First-principles data

Calculations on Ba₅Al₅Pb (P6̄m2) with r²SCAN yield an electrons per atom (filled shells, Pb 6p) of 4.2 and a band centre from the Fermi level (filled shells, Pb 6p) of -0.84 eV.